First-principles data

Formula; Space group; System; Theory; Remark; Result
diamond cubic Si; Fd-3m; Ge on Si's site next to interstitial Cu, net spin 0 μB at charge +1 and 1 μB at charge 0; DFT (r2SCAN); "depends on the cell's size; such values missed their lab check"; "emission linewidth at 0 K for electron capture by the +1 charge state 0.04 eV; 0 K emission peak width (FWHM) for capture of a VBM hole by the 0 charge state 0.04 eV"
clean nickel (111) surface; -; ordered monolayer of the phosphonic acid C11H26NO3P (R-PO(OH)2 → RPO3H* + ½ H2, R = 11-aminoundecyl), surface density 3.21 molecules per nm², 1 in each cell; rev-vdW-DF2; this kind of calculation missed its lab check; monolayer thickness d between the uppermost atoms of the uncoated substrate and of the molecules, neglecting H 11.3 Å
amorphous oxide of Ga and Zn in the atomic ratio 1:5; -; "O atom (bonded to 1 Ga and 2 Zn; 2.99 Å from the defect) at interstitial H (charge +1; as a hydroxyl; nearest metals Ga at 2.4 Å, Zn at 2.4 Å, Zn at 2.5 Å, Ga at 2.6 Å and Zn at 2.7 Å)"; DFT (r2SCAN); "not checked against measurements; a learned potential made the glass; without the cell's charged background, about 0.2 eV higher per unit of positive charge; with the core hole its sign may differ"; "initial-state O 1s core-level binding energy shift relative to the O average in the defect-free film -0.34 eV; initial-state ΔBE(O 1s) vs. the same atom without the defect -0.02 eV"
rearranged form of amorphous Si3N4 with F and NH; -; one impact of a neutral 25 eV H atom, incident along the normal, on a line that passes 1.77 Å from H 0.7 Å above the top and 1.30 Å from N at the top, slab at 0 K, depths below the host's highest atom, negative above it; r2SCAN molecular dynamics; "one trajectory, not a mean; a learned potential made the glass"; "nearest-neighbor distance of the projectile at t = 5.7 fs 0.82 Å; nearest-neighbor distance of the projectile at t = 6.2 fs 0.86 Å; nearest-neighbor distance of the projectile at t = 18 fs 1.90 Å; nearest-neighbor distance of the projectile at t = 31 fs 1.75 Å; nearest-neighbor distance of the projectile at t = 44.4 fs 1.70 Å; nearest-neighbor distance of the projectile at t = 58.4 fs 2.08 Å"
product complex of the gas-phase protolysis Ir(MeCp)(cod) + N2H4 → Ir(NH2NH)(cod) + MeCpH; -; "singlet; MeCpH: 1-methylcyclopentadiene, cod: 1,5-cyclooctadiene"; r2SCAN-D4//ωB97X-D3(BJ); not checked against measurements; H(298 K) − ΣH(free reactants, 298 K) 44.9 kJ/mol
amorphous oxide of In and Zn in the atomic ratio 1:2; -; "O atom (bonded to 1 In and 3 Zn; 2.67 Å from the defect) at an O vacancy (charge 0; the missing O was bonded to 2 In and 2 Zn; nearest metals Zn at 1.7 Å, In at 2.1 Å, In at 2.1 Å, Zn at 2.7 Å and Zn at 3.3 Å)"; DFT (r2SCAN); "such values missed their lab check; a learned potential made the glass; it may ionize in a larger cell"; "NQCC C_Q for ¹⁷O -2.03 MHz; asymmetry parameter of the nuclear quadrupole interaction 0.47"
amorphous In2O3 (a-In2O3); -; "O atom (bonded to 4 In; 3.65 Å from the defect) at interstitial H (charge -1; as H on metal; nearest metals In at 1.8 Å, In at 2.0 Å, In at 3.1 Å, In at 3.2 Å and In at 3.2 Å)"; DFT (r2SCAN); "such values missed their lab check; a learned potential made the glass; usually not the lowest form at this charge"; "NQCC C_Q for ¹⁷O 2.49 MHz; asymmetry parameter of the nuclear quadrupole interaction 0.36"
non-crystalline Hf2Si2O5N2; -; reaction Hf-O + HCl → Hf-Cl + H-O of one molecule with one Hf-O bond, at one 2.22 Å bond picked as typical, with the attacked Hf bonded to 4 O and 2 N, and the leaving O to 1 Si and 2 Hf at angles of 93° and 135° to the bond, in the product; r2SCAN+rVV10; "a learned potential made the glass; other bonds change too; the molecule splits at another bond first"; "QTAIM charge of the attacked Hf center 2.58 e; net Bader charge on the departing O -1.48 e; partial charge (Bader) on the molecule's Cl -0.67 e; Bader charge of the transferred hydrogen 0.65 e"